DFT results

ordered Mg0.5Zn2.5Hf2 [#123] by PBEsol -> cell volume per atom 17 Å3/atom